Calculated properties

* Tb3CrSe6 (Pnnm): r2SCAN opposite-spin valence band edge below the VBM 0.04 eV, spin splitting between the conduction band edges 0.25 eV
* tetragonal Ga2AuLi3 (I41/amd, #141): r2SCAN ρλ along the worst axis 16.4 ×10⁻¹⁶ Ω m²
* Y4GaGeN (Cmcm): r2SCAN intensity reflection coefficient at 450 nm 39 %, intensity reflection coefficient at 550 nm 41 %, intensity reflection coefficient at 633 nm 49 %, intensity reflection coefficient at 650 nm 50 %
* tetragonal GaZn2Sc3 (P4/mmm, #123): r2SCAN magnetic moment per atom 0.00 Bohr magnetons per atom
* La2MgSn (P4/mmm): r2SCAN ε2^inter(0.5 eV) 48, ε2^inter(0.75 eV) 42, ε2^inter(1 eV) 31, ε2^inter(1.25 eV) 26, ε2^inter(1.5 eV) 25, ε2^inter(2 eV) 19
* rhombohedral rhodium(III) sulfide (R-3, #148): r2SCAN computed band gap Eg 0.23 eV [lab value: Rh2S3 (orthorhombic, Pbcn): band gap 0.8 eV (thermal gap)]
* hexagonal Os2Lu (P63/mmc, #194): r2SCAN mean Bader effective charge QB of Lu 1.64 e, mean Bader effective charge QB of Os -0.82 e
* tetragonal protactinium diphosphide (P4/nmm, #129): r2SCAN plasma frequency ωp 4.22 eV, root-mean-square Fermi velocity 5.37 ×10⁵ m/s, ρλ 16.0 ×10⁻¹⁶ Ω m², minimum plasma frequency 1.69 eV, ħω_p (max) 5.03 eV, ρ0λ along the best axis 11.7 ×10⁻¹⁶ Ω m²
* orthorhombic PtPdGe2 (Pmn21, #31): r2SCAN real part of the dielectric function at 633 nm 4.8, imaginary part of the dielectric function at 633 nm 23
* triclinic Al2Zn2Ag5 (P-1, #2): r2SCAN spectral width of the indefinite-permittivity range 0.00 eV, mean imaginary dielectric constant ε₂ due to interband transitions at wavelengths of 800 to 2500 nm 44
* tetragonal NpRb2I2Br4 (I4/mmm, #139): r²SCAN+U distance between the nearest neptunium and bromine atoms 2.75 angstrom, distance between the nearest neptunium and iodine atoms 3.02 angstrom, distance between the nearest rubidium and iodine atoms 3.94 angstrom
* monoclinic Zn2Au6Pd (C2/m, #12): r2SCAN occupation n_4d per Pd atom 9.5, DOS-weighted average of E − EF over occupied Pd 4d states -2.79 eV, occupation n_5d per Au atom 9.8, DOS-weighted average of E − EF over occupied Au 5d states -4.56 eV, occupation n_3d per Zn atom 10, DOS-weighted average of E − EF over occupied Zn 3d states -7.66 eV